{"compound": "Mg3Pb4S3Se4", "space_group": "R3m", "method": "HSE", "calculated largest Eg near the Fermi energy [eV]": 0.799, "calculated energy gap between occupied and unoccupied states [eV]": 0.799}
{"compound": "MoIr5", "space_group": "C2/m", "system": "(100) facet, film thickness 12.2 Å", "method": "GGA-PBEsol", "calculated energy gap [eV]": 0.00}
{"compound": "MnNi5Zn6", "space_group": "Immm", "method": "GGA-PBEsol", "bulk modulus B [GPa]": 160}
{"compound": "CaTi3Bi4", "space_group": "Fmmm", "system": "Zr substituting for Ca, 1 in 4", "method": "HSE12", "D(E) averaged from about 0.4 eV below to about 0.4 eV above EF [states/eV per atom]": 0.287}
{"compound": "Sc4HfNi5", "space_group": "P4/mmm", "system": "neutral Sc-on-Hf antisite defect (ScHf), 40-atom supercell", "method": "r²SCAN", "D(E) averaged from about 0.4 eV below to about 0.4 eV above EF [states/eV per atom]": 0.687}
{"compound": "FeB2", "space_group": "P63/mmc", "system": "(10-10) facet, film thickness 4.8 Å", "method": "PBEsol+SOC", "surface energy per unit area [J/m²]": 2.70}
{"compound": "CaBiO2I", "space_group": "I4mm", "system": "(100) facet, film thickness 8.0 Å", "method": "HISS+SOC", "calculated energy gap [eV]": 2.86}
{"compound": "SrCa2Cu9", "space_group": "C2/m", "system": "Ag substituting for Cu (AgCu) (site 2 of 3), 1-in-27 replacement", "method": "GGA-PBEsol", "D(E) averaged from about 0.4 eV below to about 0.4 eV above EF [states/eV per atom]": 0.437}
{"compound": "HfTiAsP", "space_group": "P-3m1", "system": "(11-20) facet, film thickness 3.6 Å", "method": "r²SCAN", "remark": "doubtful", "surface energy per unit area [J/m²]": 1.23}
{"compound": "WO3", "space_group": "P-421m", "system": "neutral vacant W site (VW), 32-atom simulation cell, W-rich chemical potentials", "method": "GGA-PBEsol", "E_f [eV]": 12.67}
{"compound": "Ti2MoNi", "space_group": "P4/mmm", "method": "r²SCAN", "D(E) averaged from about 0.2 eV below to about 0.2 eV above EF [states/eV per atom]": 0.891}
{"compound": "BaGaTaO5", "space_group": "C2/c", "system": "(010) facet, film thickness 9.4 Å", "method": "r²SCAN+D3(BJ)", "calculated lowest direct bandgap [eV]": 1.824}
{"compound": "TaO", "space_group": "Pm-3m", "method": "r²SCAN", "unit-cell parameter a [Å]": 4.208}
{"compound": "SrHN", "space_group": "Cmcm", "method": "mBEEF", "formation enthalpy [eV per atom]": -0.80}
{"compound": "Rb2PbO3", "space_group": "Pnma", "system": "Sn substituting for Pb (SnPb), 1-in-4 replacement", "method": "PBEsol+D3", "calculated largest Eg near the Fermi energy [eV]": 1.460, "calculated energy gap between occupied and unoccupied states [eV]": 1.460}
{"compound": "Lu2Pt", "space_group": "Pnma", "method": "r²SCAN+SOC", "calculated energy gap [eV]": 0.00}